First-principles data

gas-phase dissociative electron attachment e⁻ + PH2(OtBu) → PH2 + OtBu⁻; ωB97M-V//ωB97X-D3(BJ) (remark: not checked against measurements); 0 K thermochemical threshold energy 1.61 eV
gas-phase reaction Sc(Me-amd)Cp2 → Sc(CH3)Cp2 + CH3NCNCH3, Me-amd: N,N'-dimethylacetamidinate; optB88-vdW//PBE0-D3(BJ) (remark: the same calculation in ωB97M-V missed its lab check on main-group barriers; the saddle lies below the separated products; a bond opens before this saddle, over an unknown barrier); ΔH‡(298 K), single step 216.5 kJ/mol
clean W(110) surface, surface W atom (bonded to 10 W, and to N and Si of the adsorbate; 0.1 Å above the adsorbate-free surface's top heavy atom) beside reacted SiH3(NiPr2) (split into C6H16NSi (on W) and H (on W)), surface coverage 0.88 nm⁻²; r2SCAN ΔSCF on r2SCAN+rVV10 geometries (remark: its lab check passed, but had no case like this; other products may be lower); E_B(W 4f7/2) (E_F = 0, calibrated to one experimental line) 31.28 eV; E_B(W 4f7/2) − E_B(substrate W 4f7/2) -0.11 eV; W 4f7/2 initial-state shift vs. the substrate line 0.07 eV; W 4f7/2 core-level shift from the substrate line (final-state part only) -0.18 eV
fluorine substituting for oxygen in amorphous indium gallium zinc oxide (In:Ga:Zn = 2:1:1), site: O, original coordination: 4 In (2.10, 2.17, 2.19, 2.38 Å); HSE06 (relaxed in HSE06) (remark: a learned potential made the glass; not checked against measurements; one site in one model; the ion has left its site, so it's more like an interstitial near a neutral vacancy); E_CBM - E(1+/1-) -0.63 eV
amorphous oxide of In and Ga in the atomic ratio 1:5, In atom (bonded to 6 O; 3.99 Å from the defect) at an O vacancy (charge 0; the missing O was bonded to 2 In and 2 Ga; nearest metals In at 2.0 Å, In at 2.0 Å, Ga at 2.1 Å, Ga at 2.5 Å and Ga at 3.1 Å); HSE06 on r2SCAN geometries (remark: such values missed their lab check, which had only other elements; a learned potential made the glass); indium-115 quadrupolar coupling C_Q -117 MHz
dissociation of Al(acac)* into Al* and acac* on Ir(111), acac: acetylacetonate; rev-vdW-DF2 (remark: this method missed its lab check; DFT didn't follow the whole path); E_TS − E_IS, with the adsorbed reactant as initial state 1.98 eV
HfO₂ in the polar orthorhombic Pca2_1 structure with Gd replacing 6.25% and Sc replacing 6.25% of the cations, charge-balanced by vacancies on 3.12% of the O sites, unstressed, disorder represented by a single Hf₂₈Gd₂Sc₂O₆₂ quasirandom cell; r2SCAN+rVV10; mean q_B(Gd) 2.20 e; mean q_B(Hf) 2.72 e; mean q_B(Sc) 2.12 e; mean q_B(O) -1.37 e
3C-SiC (space group F-43m), As on Si's site, with the pure elements as reservoirs; r2SCAN with HSE06 band edges (remark: not checked against measurements); formation energy with the Fermi level at midgap 1.77 eV; most stable charge state with the Fermi level at midgap 1 e